Calculated properties

## gaseous VS⁻, triplet, anion of: vanadium monosulfide
ωB97X-D3(BJ) results
remark: a ground state's spin is unsure
Hirshfeld atomic charge of V: -0.37 e
Hirshfeld atomic charge of S: -0.63 e
Hirshfeld atomic spin population of vanadium: 2.16
Hirshfeld atomic spin population of sulfur: -0.16

## Ga in place of one Mo atom in the top plane of the Mo(110) surface
RPBE on rescaled rev-vdW-DF2 geometries results
remark: the same calculation in rev-vdW-DF2 missed its lab check on pure metals
substitutional incorporation energy (Ga source: gaseous GaH3 minus 3/2 H2, Mo sink: crystalline Mo): -2.40 eV
ΔE_seg (this site minus the equivalent site at 4.4 Å depth): -1.19 eV

## bare cubic TaN(100), distorted, surface Ta atom (bonded to 5 N, and to C of the adsorbate; 0.6 Å below the adsorbate-free surface's top heavy atom) beside reacted hexafluorobutadiene (split into C4F2 (on N and Ta) and 4 × F (on Ta)), coverage 0.65 per nm²
r2SCAN+rVV10 results
remark: the thin slab distorts; the surface is metastable, as it has a lower form; other products may be lower
d_min(Ta–N): 2.12 Å
longest Ta–N bond length: 2.40 Å
d(Ta–C_ads): 2.31 Å

## interstitial Cl in amorphous In-Zn oxide (In:Zn = 1:5), Fermi level at the conduction band minimum, against ½Cl2
r2SCAN results
remark: a learned potential made the glass; not checked against measurements
σ of the defect formation energy E^f over all sampled sites for q = -1: 0.35 eV